near-interface Sn_In plus H in an a-HfO2/a-In3GaZn2O8 stack, 1.5 angstroms inside the In3GaZn2O8 (amorphous) from interface 1 by HSE06 hybrid DFT (remark: one site in one model; one charge is only metastable; this method missed its lab check) -> +2/+1 trap level above the valence band edge of amorphous In3GaZn2O8 2.74 eV, +2/0 trap level above the valence band edge of amorphous In3GaZn2O8 2.49 eV
an O vacancy near the interface of amorphous Al2O3 on amorphous In3GaZn2O8, 1.4 Å into the amorphous In3GaZn2O8 from interface 2, at a site bonded to 1 Ga + 2 In + 1 Zn by HISS (remark: one site in one model; a metastable level in HSE06; the glass itself may hold the carrier; not converged with the cell's size; the same calculation in HSE06 missed its lab check) -> +1/0 trap level above the valence band edge of amorphous In3GaZn2O8 2.36 eV